Computed values

Within LAK on r2SCAN geometries, an O atom (of a hydroxyl; neighbours In at 2.26 Å (which has 6 O), In at 2.28 Å (7 O), In at 2.39 Å (6 O), In at 2.54 Å (6 O); H at 0.981 Å; 0.98 Å from the defect) at interstitial H (charge +1; as a hydroxyl; nearest metals In at 2.6 Å, In at 2.7 Å, In at 2.7 Å, Ga at 2.8 Å and In at 3.0 Å) in a-In–Ga–Zn–O with cation ratio In:Ga:Zn = 3:2:1 (remark: such values missed their lab check; a learned potential made the glass) is found to have a ¹⁷O QCC (C_Q) of -6.15 MHz and an electric field gradient asymmetry parameter of 0.35.
Within r2SCAN, Pd₂Si in P-62m (Fe₂P-type phase, stretched in the [0001] direction under uniaxial stress conditions) is found to have a Pd-Si bond length (most elongated bond of this type) under a tensile strain of 0% of 2.450 Å, a Pd-Si bond length (most elongated bond of this type) under a tensile strain of 1% of 2.456 Å, a Pd-Si bond length (most elongated bond of this type) under a tensile strain of 2.5% of 2.465 Å, a Pd-Si bond length (most elongated bond of this type) under a tensile strain of 5% of 2.482 Å, a Pd-Si bond length (most elongated bond of this type) under a tensile strain of 7.5% of 2.503 Å and a Pd-Si bond length (most elongated bond of this type) under a tensile strain of 10% of 2.527 Å.
The C_i-O_i defect pair in Ru in P6₃/mmc (separated by 3.16 Å, 1 host atom adjacent to both, 6 Ru around C, 4 Ru around O, 96-site supercell) was studied in r2SCAN (remark: not checked against measurements; may not be converged with the cell's size), where its binding energy (positive for attraction) equals -0.152 eV.
The La–N complex (La(Zr)–N(O)) in baddeleyite (ZrO₂) (charge +1, spin 1/2, on the O site with 3 Zr at a mean 2.09 Å, about C1 symmetry, nucleus: Zr with 7 O at 2.04 to 2.31 Å, 3.15 Å from the atom with the most spin) was studied in PBEsol on HSE06 geometries (remark: the isotropic part is numerically unsure by about 3 MHz; the isotropic part lacks core polarization), where its ⁹¹Zr isotropic hyperfine coupling constant equals -17.4 MHz.
C on O's site with added H near the interface of amorphous Al2O3 on β-Ga2O3(-201) (0.8 Å into the β-Ga2O3 from interface 1) was studied in r2SCAN (remark: one site in one model; not checked against measurements), where its binding energy with respect to atomic H (positive = exothermic binding), q = 0 → 0 equals 2.59 eV, its binding energy with respect to atomic H (positive = exothermic binding), q = -1 → -1 equals 3.59 eV and its binding energy (positive if bound) relative to a free H atom (Fermi level at the CBM of β-Ga2O3) equals 3.59 eV.
Chemical (antisite) disorder in Zr₃Al in Pm-3m (long-range atomic order 0.00, ordered limit 1, random limit 0) was studied in PBEsol (remark: a cell changed shape, which a film might not allow), where its D_calc equals 6.04 g/cc and its ΔV/V_0 vs. the defect-free crystal with equal site count (uncertainty ≥ 0.5 percentage points) equals 1.8 %.
Within r2SCAN ΔSCF on r2SCAN+rVV10 geometries, a surface W atom (bonded to 2 O and 10 W, and to O and Ru of the adsorbate; 1.0 Å below the adsorbate-free surface's top heavy atom; W-O 2.07 to 2.08 Å, W-W 2.66 to 3.57 Å, W-adsorbate O 2.15 Å, W-adsorbate Ru 2.54 Å) beside reacted RuO4 (split into O2Ru (on W) and 2 × O (on W)) on p(2×1)-O/W(110) (0.5 ML, threefold hollow) (surface coverage 0.88 nm⁻²) (remark: its lab check passed, but had no case like this; other products may be lower) is found to have a W 4f7/2 BE (vs. E_F, one-point calibration to experiment) of 31.76 eV, a ΔE_B(W 4f7/2) relative to the substrate line of 0.37 eV, an initial-state W 4f7/2 chemical shift referenced to the substrate signal of 0.42 eV and a ΔBE_final(W 4f7/2) vs. substrate peak of -0.05 eV.
Within rev-vdW-DF2, the reaction CH3N* → CH3* + N* on Al-terminated NiAl(100) (remark: this method missed its lab check) is found to have an E_a from the adsorbed reactant of 1.68 eV.
Within PBEsol, the band of the symmetric Si-C stretch of CH3 bonded to Si (one mode per cell) at the reacting site after the step O-H* + SiMe3(NMe2) → O-SiMe3* + HNMe2 on alpha-cristobalite SiO₂ (101) surface carrying 4.9 × 10¹⁴ single silanols/cm² (simulation cell of 1.6 nm²) (remark: such values missed their lab check in r2SCAN+rVV10; the product may have lower forms; less sure, as it couples to atoms that were held) is found to have a harmonic frequency of 586 1/cm.
Within HSE06 ΔSCF on r2SCAN+rVV10 geometries, an O atom (bonded to C and Nb; accepting 2 H bonds from O; one of 5 alike) of intact adsorbed Nb(OEt)5 on hydroxyl-covered (0001) face of alpha-Al₂O₃ bearing 15.3 bridged OH groups per square nanometre (surface coverage 0.73 nm⁻²) (remark: its lab check passed, but had no case like this) is found to have an O 1s core ionization energy (relative to the vacuum level of the surface with no adsorbate, calibrated using one experimental peak) of 535.62 eV and a ΔE_B(O 1s) relative to the substrate line of 1.47 eV.
near-interface V_O, amorphous SiO₂ on 1L MoS₂ (a-SiO₂ side, 5.5 Å from interface 2, site with 2 Si nearest neighbors) was studied in TASK (remark: one site in one model; shallow levels aren't counted), where its thermodynamically stable charge state over the entire 1L-MoS₂ band gap equals 0.00 e.
outward diffusion of F at the Mo(100) surface (1.3 F atoms/nm², from its most stable site 2.15 to 4.3 Å deep to that up to 2.15 Å deep) was studied in rev-vdW-DF2 (remark: not checked against measurements), where its overall activation energy (no ZPE) equals 0.30 eV, its zero-point vibrational energy (ZPVE) correction to the barrier height equals -0.02 eV and its pre-exponential factor at 300 °C equals 7.1e+12 s⁻¹.
Within r2SCAN, an O vacancy holding one H (charge 0; as H on metal; the missing O was bonded to 1 In and 2 Ga; nearest metals In at 2.1 Å, Ga at 2.1 Å, Ga at 2.2 Å, Ga at 3.1 Å and In at 3.4 Å) in indium gallium oxide (amorphous, 1 In per 1 Ga) (remark: not checked against measurements; a learned potential made the glass; this form is never the stable one in HSE06) is found to have a standard deviation of the complete electron paramagnetic resonance line shape from hyperfine coupling to indium, gallium and hydrogen nuclei of 612.7 mT, an overall ESR hyperfine broadening from In, Ga and H nuclei (standard deviation σ, single dominant nucleus excluded) of 20.1 mT and an unpaired-spin participation ratio relative to the cell size (about 180 atoms) of 0.026.
Within optB88-vdW//rev-vdW-DF2, H loss from Ta(CH₃)₃(NH₂)Cl₂* to give Ta(CH₃)₃(NH)Cl₂* and H* on the N-terminated (10-11) facet of epsilon-TaN (remark: this method puts whole depositions too far uphill; a bond is so stretched that an adsorbate may be little more than its pieces; a pose with a barely broken bond is lower) is found to have a surface reaction energy ΔE, each adsorbate in its own cell of -1.21 eV.
Re on Ga's site in wurtzite GaN in P63mc (charge +1, spin 1/2, about Cs symmetry, nucleus: Ga with 4 N at 1.93 to 1.98 Å, 3.25 Å from the atom with the most spin, mean of 2 alike) was studied in PBEsol on HSE06 geometries (remark: the isotropic part lacks core polarization), where its ⁶⁹Ga isotropic hyperfine coupling equals -14.9 MHz and its Ga-69 dipolar hyperfine constant A_dip (A∥ = A_iso + 2A_dip) equals -0.55 MHz.
Within PBEsol, the band of the skeletal bend at N bonded to two C, Hf and Si (mixed with the skeletal bend at Si bonded to two C, N and O; Hf-O stretch of O bonded to Hf and Si; one mode per cell) at the reacting site after the step O-H* + SiMe2(NMe2)2 → O-SiMe2(NMe2)* + HNMe2 on hydroxylated (-111)-oriented monoclinic HfO₂ surface with 2.3 × 10¹⁴ terminal and 2.3 × 10¹⁴ bridging OH per cm² (simulation cell of 1.3 nm²) (remark: not checked against measurements; the product may have lower forms) is found to have an I_IR per cell (E ⊥ surface) of 2.0 km/mol.
Within RPBE//rev-vdW-DF2, the reaction TiCpCl3* + SiH3* → TiCpCl2* + SiH3Cl* on Si/Ti-terminated Ti5Si3(0001) (remark: the program warned about an electronic state) is found to have a ΔE‡ from the separately adsorbed reactants of 2.37 eV.
Se on Si's site next to interstitial Cl in diamond cubic Si in Fd-3m (in its lowest form at each charge) was studied in HSE06 (remark: it may have changed its form), where its strain-induced change in formation energy of the defect in charge state +1 with the Fermi level at the valence band maximum, most favourable orientation, (001) biaxial strain of -2% equals 393 meV.
The reaction Si-O + H2S → Si-SH + H-O of one molecule with one Si-O bond in amorphous SiO2 with one OH group to six Si (modelled as Si36O75H6) (lowest found in a search over such bonds) was studied in r2SCAN on r2SCAN+rVV10 geometries (remark: the same calculation in r2SCAN+rVV10 missed its lab check on reaction energies; the glass is a bond-switching model), where its ΔE_r with respect to the isolated gas molecule and the empty glass host (exothermic if < 0) equals 0.47 eV.
One impact of a neutral 50 eV Ar atom on rearranged form of bare β-Si3N4(0001) (incident at 30° from the normal, on a line that passes 0.99 Å from N 1.7 Å below the top and 1.98 Å from Si 1.9 Å below the top, slab at 0 K) was studied in r2SCAN molecular dynamics (remark: not checked against measurements; one trajectory, not a mean), where its residual broken-bond count in the slab equals 0.00.
Within ωB97M-V/SMD//B3LYP-D4 with 12 explicit outer waters, [Ni(CH₂N₅)₂(OH)(H₂O)₃]⁻ in aqueous solution (octahedral, triplet, ligand bound by 2 ring N; ligand, in any protonation state: 5-aminotetrazolate) (remark: a species may have a lower form) is found to have a net IAO charge on the outer-sphere waters of -0.25 e.
Within HSE06 on r2SCAN geometries, an In atom (bonded to 5 O; to 6 O without the defect; 2.55 Å from the defect) at an O vacancy (charge 0; the missing O was bonded to 3 In; nearest metals In at 1.8 Å, In at 2.0 Å, In at 2.6 Å, In at 3.5 Å and In at 3.8 Å) in amorphous In₂O₃ (remark: such values missed their lab check, which had only other elements; a learned potential made the glass; the structure isn't a minimum in HSE06) is found to have a quadrupole coupling constant C_Q of ¹¹⁵In of 296 MHz.
Within rev-vdW-DF2, the adjacent Nb_Mo–Cl_S complex in free-standing monolayer 2H-MoS₂ (remark: a lower bound, as the guest's own compounds aren't counted; not checked against measurements) is found to have a formation energy E_f (q = 0, Mo-rich, μ_Nb from bcc Nb, μ_Cl from Cl₂ gas) of -2.22 eV and a formation energy E_f (q = 0, S-rich, μ_Nb from bcc Nb, μ_Cl from Cl₂ gas) of -3.55 eV.
An O atom (bonded to 2 In and 1 Ga; 2.93 Å from the defect) at an O vacancy with two H 3.5 and 4.1 Å away (charge 0; as two H on metals; the missing O was bonded to 1 In and 2 Ga; the metals nearest to the vacant site are Ga at 2.0 Å, In at 2.0 Å, Ga at 2.3 Å, In at 3.0 Å and In at 3.5 Å) in indium gallium oxide (amorphous, 1 In per 2 Ga) was studied in HSE06 on r2SCAN geometries (remark: such values missed their lab check; a learned potential made the glass), where its ¹⁷O QCC (C_Q) equals 6.59 MHz.